Calculated properties

- RbBrF2 (P63/mmc): GGA-PBEsol cell volume per atom 26.9 A^3/atom
- Li<sub>2</sub>H<sub>6</sub>PtO<sub>6</sub> (P-3), (0001) in-plane biaxial strain of -1.5%: r2SCAN+D3(BJ) (remark: without LO-TO splitting) ω<sub>max</sub>(Γ) 3573 cm-1
- Ti2PdNi3Al2 (P-4m2): SCAN+rVV10 enthalpy of formation -0.74 eV atom⁻¹
- cubic calcium fluoride: LDA average electronic part of the relative permittivity 2.359, long-wavelength index of refraction (isotropic average) 1.536, birefringence n<sub>∥</sub> − n<sub>⊥</sub> relative to the optic axis 0.000; vs experiment: electronic permittivity = 2.06, refractive index = 1.434 (average index); CaF2 (Fm-3m): size of the birefringence = 0.0025 (evaporated film, from columnar microstructure, optic axis normal to film)
- Li<sub>2</sub>TeIBr<sub>5</sub> (Cm), ε = +2% along [100], all other strain components zero: HSE06+D3 calculated energy gap 2.79 eV
- wurtzite beryllium oxide (P6<sub>3</sub>mc), ε_[0001] = -1.5%, uniaxial: Tersoff (force field) strain energy per atom 2.569 meV/atom, uniaxial stress (tension positive) -7.432 GPa
- CsAg2Cl2I (P21/m): HSE calculated energy gap 3.54 eV
- BaMoBiO<sub>6</sub> (P312): SevenNet-l3i5 (machine-learned potential) softest optical mode frequency at q = 0 (negative if unstable) 33.54 cm-1